Computed values

alpha-AlF3 (01-12), 6-fold coordinated site, reaction Al(NH3)* + 3 F* → Al vacancy + AlF3(NH3)(g) at a top Al atom (originally bonded to 6 F), cell area 1.92 nm² by ωB97M-V//r²SCAN+rVV10 (remark: not checked against measurements; a state may be metastable) => desorption energy of the etch product 5.54 eV